Computed values

BaGe2O5 (Cmce), gap: HSE06, wavelength: 589, thickness: 500 by r²SCAN with independent particles and HSE06's gap, at 589 nm -> refractive index n at 589 nm (below the direct band gap) 1.92, Δn at 589 nm (for hν < direct Eg) 0.031
MgZn4S5 (P3m1) by r²SCAN+rVV10 -> bulk modulus K 76 GPa